Computed values

| Compound | Space group | System | Theory | Remark | Magnetization M [Bohr magnetons per atom] |
|---|---|---|---|---|---|
| GdOs<sub>2</sub>Si<sub>2</sub> | I4/mmm | - | PBEsol+SOC | - | 1.4 |
| TlCdCrCl<sub>6</sub> | P312 | (11-20) surface, slab thickness = 13.0 Å | hybrid DFT (HSE06) | - | 0.3 |
| RuTlF<sub>6</sub> | R-3m | (11-20) surface, slab thickness = 3.9 Å | DFT (PBEsol) | - | 0.4 |
| WVO<sub>4</sub> | Pbcn | (010) surface, slab thickness = 11.0 Å | DFT (r2SCAN) | not the ground state | 0.5 |